Calculated properties

amorphous In-Zn oxide (In:Zn = 2:1), O atom (bonded to 3 In; 3.01 Å from the defect) at an O vacancy (charge +2; the missing O was bonded to 3 In; nearest metals In at 2.0 Å, In at 2.3 Å, Zn at 3.3 Å, In at 3.3 Å and In at 3.6 Å) by r2SCAN (remark: not checked against measurements; a learned potential made the glass; the structure isn't a minimum in HSE06; includes a lasting rearrangement of the glass; without the cell's charged background, about 0.2 eV higher per unit of positive charge; with the core hole its sign may differ) => initial-state O 1s binding-energy shift (relative to its element's mean in the defect-free film) 0.41 eV, initial-state O 1s binding-energy shift (relative to the same atom without the defect) 0.31 eV
low quartz (silica), Hf-for-Si substitution next to a F interstitial, spin state with total moment 0 μB for defect charge +1 and 1 μB for defect charge 0, metastable form of the defect at charge 0 by r2SCAN (remark: it has rearranged away from the named sites; the same atoms are lower as another defect; one vibration describes it poorly; one charge would lose its carrier to a band; from an extrapolated curve; such values missed their lab check) => Huang Rhys factor (charge +1, from the geometry of charge 0) 53, Huang Rhys factor (charge 0, from the geometry of charge +1) 240
reaction cyclo[CCHCHCHCH]* → cyclo[CCCHCHCH]* + H* on Si-terminated PtSi(011) (axes b < a < c) precovered with 12.7 Pt per nm², slab cell with a surface area of 1.58 nm² by rev-vdW-DF2 (remark: this method missed its lab check on clean surfaces' barriers; the surface itself rearranges; the layer rearranges into a lower form than its reference; an adsorbed state may be short-lived; the layer has a lower arrangement that the search missed; counts from the reactant's rearranged layer; the top may be too high, as its layer is in a higher form than the reactant's; the layer is metastable) => activation barrier from the adsorbed reactant 1.08 eV
Al3Ru2 (I4/mmm), Sc-for-Ru substitution by optB86b-vdW on r²SCAN geometries (remark: not checked against measurements) => solution energy (against bulk Sc and bulk Ru) 1.19 eV
dysprosia (Ia-3), Ru interstitial by r²SCAN with HSE06 band edges (remark: a lower state may be missing; a further charge may be stable) => lowest stable charge -2 e
thermal ALD of NiAl on Al/Ni-terminated NiAl(110) from Ni(dmap)2, then Al(CH3)2Cl, then H2, doses: 10 Pa for 2 s then 100 Pa for 10 s then 100 Pa for 10 s, with 5 s purges, dmap: 1-dimethylamino-2-propoxide by a mean-field microkinetic model on rev-vdW-DF2 (worse than guessing on published processes) (remark: this model missed its lab check; growth from the precursor alone may be false; the model has no sink for the precursor's carbon, so any that stays limits growth; unlimited, CVD-like growth from an endless supply of gas, off the film's composition, with solid C favoured) => net Al growth per cycle (100 °C) 0.00 atoms/nm², net Ni growth per cycle (100 °C) 0.47 atoms/nm²
wurtzite AlN (P63mc), Mg on Al's site next to Zr on Al's site, charge -1, spin 1/2, about Cs symmetry, nucleus: N with 3 Al at 1.84 to 1.88 Å and 1 Zr at 2.13 Å, 2.13 Å from the atom with the most spin, mean of 2 alike by DD-PBE0 on HSE06 geometries => isotropic ¹⁴N hyperfine coupling a -1.03 MHz, axial ¹⁴N hyperfine coupling b (A∥ = a + 2b) 1.69 MHz, quadrupole coupling eQVzz/h of ¹⁴N -0.74 MHz, net spin on the atom (in its Voronoi cell) 0.047 electrons
anatase titanium dioxide (I4_1/amd), Zn-for-Ti substitution, spin-polarized, total moment 1 μB at charge state +1 and 0 μB at charge state 0 by HSE06 + one-dimensional multiphonon theory (remark: the same atoms are lower as another defect; the host also self-traps holes; from an extrapolated curve; such values missed their lab check badly, and real capture can be far faster) => direct multiphonon capture cross-section at 300 K (hole capture at charge 0) 4.8e-15 cm², direct multiphonon capture cross-section at 150 K (hole capture at charge 0) 6.1e-15 cm², direct multiphonon capture cross-section at 450 K (hole capture at charge 0) 4.2e-15 cm², direct multiphonon capture coefficient at 300 K (hole capture at charge 0) 4.6e-08 cm³/s, activation energy of the capture cross-section near 300 K (hole capture at charge 0) -0.01 eV
gas-phase dissociative electron attachment e⁻ + MgPhCl → MgPh⁻ + Cl by ωB97M-V//ωB97X-D3(BJ) (remark: not checked against measurements) => thermochemical threshold energy at 0 K 3.72 eV
single tantalum adatom on copper (110) subjected to 3% in-plane biaxial compression by transition-state theory on r²SCAN+rVV10 (remark: not checked against measurements; the adatom is metastable, as it's lower once it enters or rearranges the surface; the adatom is partly embedded, or the surface buckles under it; the prefactor is assumed, and may be tenfold off; only a scale, as the barrier is under 3 kT) => rate per path of exchange with a surface atom (400 °C) 2.7e+11 s⁻¹
ordered Hf0.5Zr0.5O2 (Cmmm), Gd-for-Hf substitution by HSE06 (remark: a lower state may be missing; the host's gap may be too narrow; not checked against measurements; 4f levels left out) => transition level above valence band (+1/-1) 0.45 eV, transition level below conduction band (+1/-1) 4.91 eV
amorphous multicomponent oxide with In, Ga and Zn cations in a mole ratio of 3:2:1, O atom (bonded to 2 In, 1 Ga and 1 Zn; 2.74 Å from the defect) at interstitial H (charge -1; as a hydroxyl; nearest metals Zn at 2.2 Å, Zn at 2.4 Å, Zn at 2.5 Å, In at 3.0 Å and In at 3.1 Å) by HSE06 on r²SCAN geometries (remark: such values missed their lab check; a learned potential made the glass; the structure isn't a minimum in HSE06; it may ionize in a larger cell; metals trap two of the electrons, and in HSE06 such forms are almost never as stable as charge +1) => quadrupole coupling C_Q of ¹⁷O 4.06 MHz